DFT results

compound	symmetry	functional	calculated VBM–CBM gap [eV]
BiB₃S₆	R3, no. 146	HSE06 hybrid DFT	3.1
Zn(NO₃)₂	Pa-3, no. 205	r2SCAN meta-GGA	4.0
Ti₂O₃F	P4/mmm, no. 123	r2SCAN+rVV10	0.0
Zr₃Te₄	P6₃/m, no. 176	r2SCAN+rVV10	0.0